DFT results

| crystal | system | functional | remark | E$_{B}$(C 1s) (adsorbate-free surface E$_{vac}$ = 0, calibrated to one experimental line) [eV] |
|---|---|---|---|---|
| α-cristobalite SiO2(101) with 4.9 single silanols per nm² | C atom (in C9H23HfN2O; bonded to H, O and 2 C) of the adsorbed product of the step O-Hf(NEtMe)3* + iPrOH → O-Hf(NEtMe)2(OiPr)* + HNEtMe (earlier: Hf(NEtMe)4 binds at O-H and loses NEtMe as HNEtMe), coverage 0.61 per nm² | PBEsol ΔSCF on r²SCAN+rVV10 geometries | its lab check passed, but had no case like this; the product may have lower forms | 291.75 |